| crystal | space group | functional | computed direct gap E_g^dir [eV] |
|---|---|---|---|
| Tl3PbF5 | P4/nmm, No. 129 | HSE06 hybrid DFT | 3.88 |
| RbAu2Br7 | C2, No. 5 | HSE06 hybrid DFT | 1.70 |